Computed values

| crystal | space group | functional | remark | energy of mixing from Nb3Pt and Nb3Pd in the Pm-3n structure [meV/atom] |
|---|---|---|---|---|
| Nb6PdPt | Pm-3 | SCAN | doubtful: it includes the strain energy of another functional's geometry | -1.550 |